AgZn2InS4 (Pmn21), temperature: 900, bands: hse06, carriers: holes, doping: 19
functional: phonons at Γ and the response to a field (r²SCAN)
static permittivity entered in the AMSET transport calculation: 8.9
effective polar optical phonon energy ħω_po: 38 meV

perovskite LuGaO<sub>3</sub> (Pnma), temperature: 300
functional: Boltzmann equation in r²SCAN
directionally averaged lattice contribution to the thermal conductivity at room temperature (DFT, r2SCAN): 6.29 W/m·K
smallest eigenvalue of the κ<sub>L</sub> tensor at room temperature (r2SCAN-BTE): 6.01 W/m·K
anisotropy factor κ<sub>lat</sub>(max)/κ<sub>lat</sub>(min) at room temperature from the BTE with the r2SCAN meta-GGA: 1.10
average phonon linewidth-to-frequency ratio at room temperature from the Boltzmann transport equation with r2SCAN: 2.33 %
ratio of coherence conductivity κ<sub>c</sub> to total lattice thermal conductivity κ<sub>L</sub> at room temperature (BTE with the r2SCAN functional): 8.21 %